DFT results

With HSE06, we obtain for the Mn$_\text{Cu}$ defect in Cu$_3$Sn in P6$_3$/mmc (doped with 16.7% manganese) a density of states within about 0.4 eV of the Fermi level of 0.207 states/eV per atom, a spin polarisation near the Fermi level of -4.28 %, a net spin moment of the cell of 4.399 μB and a largest spin moment on one atom of 4.328 μB.
With HSE06, we obtain for NaRbS in P4/nmm a theoretical smallest direct gap of 3.443 eV.
With BEEF-vdW, we obtain for BrH$_2$Lu in R-3m (remark: without LO-TO splitting) a highest zone-center phonon frequency of 1237 cm-1.
With r²SCAN, we obtain for P$_2$PtSc$_6$Se$_3$ in P-1 a density of states within about 0.4 eV of the Fermi level of 0.481 states/eV per atom.
With B3LYP, we obtain for the Cu$_\text{Ta}$ defect in cubic pyrochlore calcium pyrotantalate (1 out of 8) a theoretical gap between filled and empty levels of 0.203 eV.
With HSE12s, we obtain for the (110) surface of ordered Hf$_{0.5}$Zr$_{0.5}$O$_2$ in I4$_1$/amd (thickness t = 7.1 Å) an ionization energy of 6.42 eV.
With WC, we obtain for the (100) surface of As$_2$CaFeNi in I-4m2 (thickness t = 7.9 Å) (remark: not the ground state) a work function of 4.06 eV.
Calculations on the (010) surface of potassium hexafluoroarsenate in C2/m (thickness t = 11.5 Å) with GGA-PBEsol yield a surface energy of 0.06 J/m2.
With LDA, we obtain for the (100) surface of As$_2$SeSiY$_4$ in I-4m2 (thickness t = 8.6 Å) a density of states within about 0.2 eV of the Fermi level of 0.154 states/eV per atom.
With GGA-PBEsol, we obtain for the neutral Zn$_\text{Pd}$ defect in Ge$_2$PdYZn in I-4m2 (25 atoms/cell) a density of states within about 0.4 eV of the Fermi level of 0.285 states/eV per atom.
Calculations on the (11-20) surface of hexagonal palladium monotelluride (thickness t = 6.2 Å) with r²SCAN yield a surface energy of 0.50 J/m2.
With PET-OMat-S (machine-learned potential), we obtain for the Sb$_\text{Si}$ defect in Heusler Co$_2$FeSi (1 out of 8) a substitution energy of 2.10 eV.
Calculations on the (110) surface of Au$_3$Nb$_2$ in I4/mmm (thickness t = 6.1 Å) with GGA-PBEsol yield a mean distance to the nearest neighbour of 2.790 Å, a distance between the film's outermost nuclei of 4.143 Å and a shortest distance between two atoms of 2.752 Å.
With r²SCAN, we obtain for the neutral O$_\text{i}$ defect in BaIrO$_6$Rh in P312 (relative to the pure elements, supercell of 27 atoms) a formation energy of 0.94 eV.
With LAK, we obtain for Ag$_3$KSSe$_3$Zr in R3m an energy of mixing from KAg3ZrSe4 and KAg3ZrS4 in the P-43m structure of -3.633 meV/atom.
Calculations on the neutral As$_\text{P}$ defect (site 6 of 6) in ordered Ta$_{0.25}$Nb$_{0.75}$As$_{0.25}$P$_{0.75}$ in Cm (relative to the pure elements, supercell of 32 atoms) with HSE06 (remark: doubtful: it includes the strain energy of another functional's geometry) yield a formation energy of 0.72 eV.
With optPBE-vdW, we obtain for the (100) surface of Co$_2$NiW in I-4m2 (thickness t = 7.1 Å) a net magnetic moment of 0.37 μB/atom.
Calculations on I$_2$N$_2$S in P2$_1$/c with r2SCAN+D3(BJ) yield a formation energy of 0.47 eV/atom.
With HSE06, we obtain for the (010) surface of WRuCu2Al6 in Amm2 (6.4 Å film) (remark: doubtful) a density of states within about 0.2 eV of the Fermi level of 0.332 states/eV per atom.
With r2SCAN+rVV10, we obtain for Ru substituting for Co in Co2FeAl in Fm-3m (25% Ru) a density of states within about 0.4 eV of the Fermi level of 0.436 states/eV per atom, a spin polarisation near the Fermi level of -12.56 %, a net spin moment of the cell of 9.381 μB and a largest spin moment on one atom of 2.955 μB.
Calculations on the Ta$_\text{Nb}$ defect in Mo$_5$Nb$_2$V in I4/mmm (doped with 25% tantalum) with WC yield a density of states within about 0.4 eV of the Fermi level of 0.643 states/eV per atom.
Calculations on a (10-10) slab of CuHf$_6$Te$_2$ (ca. 13 Å thick, in the ordered crystal's own setting, outermost Hf sites occupied by Sn) with rev-vdW-DF2 yield a work function of 4.42 eV.
Calculations on HfO$_{10}$VW$_2$ in Cm with PBEsol+DMFT yield a largest lasting moment of a d shell in the paramagnet of 0.956 μB, a largest instantaneous moment of a d shell of 1.632 μB and a mass enhancement of the quasiparticles of 2.434.
Calculations on BaCaCdPAs in Cmc21 with GGA-PBEsol yield a formation energy of -0.98 eV/atom.